DFT results

According to HSE06 hybrid DFT, the (001) surface plane of Ti3MoIr intermetallic (space group Cmcm) (t_film = 4.4 Å) has a workfunction of 4.27 eV.